First-principles data

- protonolysis reaction SiHCl2OH(g) + H2O(g) → SiCl2(OH)2(g) + H2(g): ωB97X-D3(BJ) Si-H distance (reacting bond in the first reactant) 1.47 Å, Si-H Mayer bond order (reacting bond in the first reactant) 0.95, Hirshfeld charge on the Si in the first reactant 0.41 e, H-O distance (reacting bond in the second reactant) 0.96 Å, H-O Mayer bond order (reacting bond in the second reactant) 1.00
- AlN, layered hexagonal, buckling suppressed by constraint, cation-site dopants Zn (16.7%) and Ti (16.7%), wz (0001) in-plane lattice, ε∥ = 0%, 1 SQS, Al32Zn8Ti8N48: DFT (LDA) (remark: the same calculation in HSE06 missed its lab check) calculated band gap (counting any defect levels) 0.2 eV
- C2/m β-Ga2O3 with 8.33% Re-for-Ga substitution (3.2×10²¹ dopants per cm³), charge-neutral periodic doping, site bonded to 6 oxygen atoms, cell fixed to the undoped r2SCAN lattice, no spin-orbit interaction: TASK on r²SCAN geometries (remark: not checked against measurements; one dopant per cell can't show mixed charge states) number of free carriers per dopant in the host's bands 0.00
- dissociation of adsorbed CO2 into adsorbed CO and O on the Si/Ti-terminated Ti5Si3(0001) surface: r²SCAN+rVV10//rev-vdW-DF2 (remark: the same calculation in rev-vdW-DF2 missed its lab check; run without spin, with rev-vdW-DF2's change with spin added; the program warned about an electronic state; the saddle is mainly another motion than the bond's breaking) activation barrier from the adsorbed reactant 0.56 eV, energy of the transition state relative to the gas-phase reactant -1.90 eV
- amorphous In-Ga-Zn oxide (In:Ga:Zn = 3:1:1), In atom (neighbours O at 2.10, 2.11, 2.12, 2.17 and 2.27 Å; nearest metal Ga at 2.85 Å; 2.8 Å from the defect) at interstitial H (charge +1; as a hydroxyl; nearest metals Zn at 2.4 Å, In at 2.6 Å, In at 2.7 Å, In at 2.8 Å and In at 3.4 Å): HSE06 on r²SCAN geometries (remark: such values missed their lab check, which had only other elements; a learned potential made the glass) quadrupole coupling C_Q of ¹¹⁵In 401 MHz, field-gradient asymmetry η 0.21
- O vacancy plus added H and F near the interface between amorphous SiO2 and the amorphous InGaZnO4 beneath it, 3.3 Å from interface 1 on the amorphous InGaZnO4 side: hybrid DFT (HSE06) (remark: one site in one model; includes a wider rearrangement of the stack; a lower structure may be missing; not checked against measurements) passivation reaction energy (negative if exothermic) exchanging atoms with H2 molecules and F2 molecules (Fermi level at mid-gap of amorphous InGaZnO4) -4.31 eV, passivation reaction energy (negative if exothermic) from HF (Fermi level at mid-gap of amorphous InGaZnO4) -1.41 eV
- IrSi (Pnma), Mn on Ir's site: optB86b-vdW on r²SCAN geometries (remark: not checked against measurements) solution energy (against bulk Mn and bulk Ir) 0.57 eV
- the reaction Ir(C2H4)2(acac)* → Ir(C2H4)2* + acac* on Ir(111) precovered with 5.6 CO per nm², 1.61 nm² cell, acac: acetylacetonate: rev-vdW-DF2 (remark: this method missed its lab check on clean surfaces' barriers; DFT didn't follow the whole path) activation barrier from the adsorbed reactant 0.68 eV, energy of the transition state relative to the gas-phase reactant -0.93 eV
- a free-standing (001) film of 6 cation layers cut from monoclinic (P21/c) Hf0.5Zr0.5O2, Hf and Zr in alternate planes, 2×1 cell, bare, doped with 1 Ge for Hf per 53 Å² cell, dopants in the second cation layer at the face with the lower vacuum level before doping: r²SCAN+rVV10 (remark: not checked against measurements; the k-mesh can miss a band edge) ionisation energy (face with the higher vacuum level before doping) 7.74 eV, ionisation energy (face with the lower vacuum level before doping) 7.38 eV, electron affinity (face with the higher vacuum level before doping) 3.73 eV, electron affinity (face with the lower vacuum level before doping) 3.37 eV, calculated band gap (counting any surface states) 4.0 eV
- HfZrO4 (Pc), C on O's site next to Mg on Hf's site, polar orthorhombic phase, Hf and Zr in alternate (001) planes, charge -1, spin 1/2, on the O site with 2 Hf and 1 Zr at a mean 2.11 Å, about C1 symmetry, nucleus: O with 2 Zr at 2.10 to 2.21 Å, 1 Mg at 2.17 Å and 1 Hf at 2.18 Å, 2.75 Å from the atom with the most spin: DD-PBE0 on HSE06 geometries isotropic ¹⁷O hyperfine coupling a -20.4 MHz, axial ¹⁷O hyperfine coupling b (A∥ = a + 2b) -5.88 MHz, quadrupole coupling eQVzz/h of ¹⁷O 1.42 MHz, net spin on the atom (in its Voronoi cell) 0.042 electrons
- clean GaAs(110), reaction N2H4 → NHNH2* + H* (dissociative adsorption), A = 1.35 nm² per surface cell: r²SCAN+rVV10 (remark: not checked against measurements) adsorption energy before reaction (negative if bound) -1.46 eV, reaction energy (from the separated reactants to the product) -0.56 eV
- Mg segregant at the Ta-terminated Mo(110)/WC-type TaN(0001) coincidence interface, areal solute density 1/1.05 nm⁻², commensurate 15:14 surface cells, θ = 0.4°, ε(TaN) = 1.4%, -0.7%: DFT (r2SCAN) (remark: this method missed its lab check; an idealized interface, with no sites tried inside the TaN; the host has moments that may be an artifact) Rice-Wang change in the work of separation per solute atom (negative if embrittling) (solute on the TaN fracture surface) -1.53 eV, change in the work of separation per area (solute on the TaN fracture surface) -0.23 J/m²